crystal & space group & system & functional & remark & result \\
\hline
baddeleyite (zirconium(IV) oxide) & - & Ru substitutional on Zr (Ru$_{Zr}$), minimum-energy configuration at every charge state & HSE06 & not checked against measurements & relaxation volume (charge 0) -2.6 Å³ \\
Rh$_2$Si & Pnma, no. 62 & antisite Si on the Rh sublattice (Si$_{Rh}$), Rh 4c site with nearest-neighbor Si at 2.47 Å & r2SCAN & - & relaxation volume (192-site supercell) 1.6 Å³; distance from the defect atom to the nearest Rh atom 2.49 Å; displacement of the Si defect atom from the center of its site 0.48 Å; Bader charge of the Si defect atom 0.80 e \\
GaAs (gallium monoarsenide) & - & Ti interstitial (Ti$_{i}$), at the energy minimum of the migration path & PBEsol & the same calculation in r2SCAN missed its lab check & relaxation volume (charge +2, Fermi level at the valence band top) 14.4 Å³; relaxation volume (charge +2, Fermi level at the conduction band bottom) 48.7 Å³ \\
4H-SiC & P63mc & Pt on Si's site, in its lowest form at each charge & DD-r2SCAN & not checked against measurements & relaxation volume (charge -1, Fermi level at the valence band top) 7.9 Å³; relaxation volume (charge -1, Fermi level at the conduction band bottom) 7.5 Å³; slope of the formation energy with tensile biaxial strain in the (001) plane (charge -1, Fermi level at the valence band top) -171 meV/%; slope of the formation energy with tensile strain under uniaxial stress along [100] (charge -1, Fermi level at the valence band top) -68 meV/% \\
θ-Al2O3 & C2/m & F on O's site next to N on O's site, in its lowest form at each charge & DD-r2SCAN & not checked against measurements & relaxation volume (charge 0) 4.2 Å³; slope of the formation energy with tensile biaxial strain in the (001) plane (charge 0) -101 meV/%; slope of the formation energy with tensile strain under uniaxial stress along [100] (charge 0) -26 meV/% \\
Si (elemental silicon) & - & substitutional Nb (Nb$_{Si}$), minimum-energy configuration at every charge state & HSE06 & - & relaxation volume (charge +1, Fermi level at the valence band top) 0.1 Å³; relaxation volume (charge +1, Fermi level at the conduction band bottom) -2.8 Å³; slope of the formation energy with tensile biaxial strain in the (001) plane (charge +1, Fermi level at the valence band top) -1 meV/%; slope of the formation energy with tensile strain under uniaxial stress along [110] (charge +1, Fermi level at the valence band top, minimum over orientations) -58 meV/%; slope of the formation energy with tensile strain under uniaxial stress along [110] (charge +1, Fermi level at the valence band top, maximum over orientations) 57 meV/% \\
Al$_3$Lu & Pm$\bar{3}$m, no. 221 & vacancy on the Al sublattice (V$_{Al}$) & r2SCAN & - & relaxation volume (216-site supercell) 0.4 Å³; distance from the vacant site to the nearest Al atom 2.93 Å \\
Rh (elemental rhodium) & - & single vacancy complexed with substitutional Mg (V$_{Rh}$–Mg$_{Rh}$), at the energy minimum of the migration path & PBEsol & this method missed its lab check & relaxation volume -2.5 Å³ \\
GaN (gallium mononitride) & - & F substitutional on N complexed with an Al substitutional on Ga (F$_{N}$–Al$_{Ga}$), minimum-energy configuration at every charge state & DD-r2SCAN & not checked against measurements & relaxation volume (charge 0) 3.6 Å³; slope of the formation energy with tensile biaxial strain in the (001) plane (charge 0) 28 meV/%; slope of the formation energy with tensile strain under uniaxial stress along [100] (charge 0, minimum over orientations) -39 meV/%; slope of the formation energy with tensile strain under uniaxial stress along [100] (charge 0, maximum over orientations) 93 meV/% \\
InGaZnO$_4$ (indium gallium zinc oxide) & P2/m, no. 10 & As interstitial (As$_{i}$), cation-ordered structure, lowest-energy configuration along the migration path & HSE06 & a rival form or path lies close; not checked against measurements & relaxation volume (charge +3, Fermi level at the valence band top) 31.6 Å³; relaxation volume (charge +3, Fermi level at the conduction band bottom) 42.7 Å³ \\
L12 scandium trialuminide & - & Ge substitutional on Al (Ge$_{Al}$) & PBEsol & not checked against measurements & relaxation volume -0.8 Å³; slope of the formation energy with tensile biaxial strain in the (001) plane (minimum over orientations) 1 meV/%; slope of the formation energy with tensile biaxial strain in the (001) plane (maximum over orientations) 21 meV/%; slope of the formation energy with tensile strain under uniaxial stress along [100] (minimum over orientations) -8 meV/%; slope of the formation energy with tensile strain under uniaxial stress along [100] (maximum over orientations) 9 meV/% \\
Mo (molybdenum) & - & substitutional Cr (Cr$_{Mo}$) & RPBE & the same calculation in PBEsol missed its lab check & relaxation volume -3.7 Å³; slope of the formation energy with tensile biaxial strain in the (110) plane 63 meV/%; slope of the formation energy with tensile strain under uniaxial stress along [100] 28 meV/% \\